Calculations on Pb3Zn3S4Te2 (P3m1) with r2SCAN yield a heat of formation of -0.5 eV atom⁻¹. Calculations on SrLaF5 (C2/c) with HSE06 yield a heat of formation of -4.2 eV atom⁻¹.